At the DFT-r2SCAN level, Ge diffusion in fcc Rh (bulk) (remark: this method missed its lab check) shows an energy of the substitutional Ge above the most stable state of Ge there of 0.00 eV and an energy of the pair of substitutional Ge and a vacancy on Rh sites above the most stable state of Ge there of 1.60 eV.